tetragonal As2 Ca1 Rh1 Ru1 [No. 119] was studied in PET-MAD-S 1.6 (machine-learned potential) (remark: without LO-TO splitting), where its top optical phonon equals 262 cm⁻¹.
rhombohedral As1 Ga3 In1 Sb3 [No. 160] was studied in PET-OMat-S (machine-learned potential) (remark: without LO-TO splitting), where its top optical phonon equals 235 cm⁻¹.
Within HSE06 hybrid DFT, cubic calcium indate (CaIn2O4) [No. 227] (remark: without LO-TO splitting) is found to have a top optical phonon of 605 cm⁻¹.
tetragonal Ag1 Cd2 In1 S4 [No. 121] (at 6 gigapascals) was studied in DFT-LDA (remark: without LO-TO splitting), where its top optical phonon equals 354 cm⁻¹.
HfRu2P2 [I4/mmm] was studied in DFT (PBEsol) (remark: without LO-TO splitting), where its top optical phonon equals 552 cm⁻¹.
orthorhombic Hf1 Mo6 Ti1 [No. 65] was studied in MACE-MPA-0 (machine-learned potential) (remark: without LO-TO splitting), where its top optical phonon equals 254 cm⁻¹.
Within DFT (PBEsol), Ag3In2Ge [P6/mmm] (remark: without LO-TO splitting) is found to have a top optical phonon of 207 cm⁻¹.
tetragonal Cd5 S1 Se4 [No. 82] was studied in PET-OMat-S (machine-learned potential) (remark: without LO-TO splitting), where its top optical phonon equals 245 cm⁻¹.
Y3Ag2Al [P4/mmm] was studied in SevenNet-l3i5 (machine-learned potential) (remark: without LO-TO splitting), where its top optical phonon equals 236 cm⁻¹.
NbCrCo [Imma] (at 12 GPa) was studied in r2SCAN meta-GGA (remark: without LO-TO splitting), where its top optical phonon equals 362 cm⁻¹.
Ba3CoO6 [C2/m] (on the lattice of Ba3IrO6) was studied in r2SCAN meta-GGA (remark: without LO-TO splitting), where its top optical phonon equals 616 cm⁻¹.
TiVSi [P4/nmm] (+2% uniaxial strain along [100]) was studied in MACE-MPA-0 (machine-learned potential) (remark: without LO-TO splitting), where its top optical phonon equals 373 cm⁻¹.
Within DFT (PBEsol), monoclinic aluminum niobate [No. 12] (+2% (001) biaxial strain, out-of-plane dimension fixed) (remark: without LO-TO splitting) is found to have a top optical phonon of 896 cm⁻¹.
Within DFT (PBEsol), monoclinic Au2 Hg1 S1 Se3 Si1 [No. 8] (same cell size and shape as Ag2HgSiSSe3) (remark: without LO-TO splitting) is found to have a top optical phonon of 462 cm⁻¹.
rhombohedral Al1 H6 Ni1 [No. 148] was studied in DFT (PBEsol) (remark: without LO-TO splitting), where its top optical phonon equals 1882 cm⁻¹.
monoclinic As1 Ga2 Sb1 [No. 8] (under uniaxial strain of +1.5% in the [100] direction) was studied in PET-OMat-S (machine-learned potential) (remark: without LO-TO splitting), where its top optical phonon equals 235 cm⁻¹.